ScFe₁₀Co₅Be₃₂ (F-43m), element: Fe | r²SCAN, contact part | Fermi-contact part of the iron hyperfine field (HFF): 10.7 T